Computed values

Crystal	Space group	Case	Functional	Remark	Result
triclinic Al3AsGa3P5	P1, No. 1	neutral vacancy on the aluminum sublattice (VAl) (next to 1 As and 3 P), supercell of 24 atoms	HSEsol	doubtful	M_tot per cell 0.500 Bohr magnetons; maximum atom-resolved spin moment 0.208 Bohr magnetons
(001)-oriented orthorhombic PVZr surface	Pnma, No. 62	7.8-Å-thick slab	DFT-LDA	doubtful: it includes the strain energy of another functional's geometry	surface energy per unit area 2.78 J/m^2
Hf3S4Se2	-	sheet	WC	doubtful	valence band maximum below the vacuum level 5.89 eV
orthorhombic ordered Ga0.75Al0.25P	Amm2, No. 38	nitrogen-for-phosphorus substitution (NP) (next to 4 Ga), 1 in every 16 substituted	HSE06@PBE	-	theoretical width of the largest electronic gap close to EF 1.680 eV; theoretical energy separation between the highest filled and lowest empty states 1.680 eV